Computed values

- La3PdAl3Si2 (P-62m): PET-OMat-S (machine-learned potential) formation energy -0.7 eV per atom
- Ti₂Ta₂N₃ (#139): HSE06 formation energy -1.4 eV per atom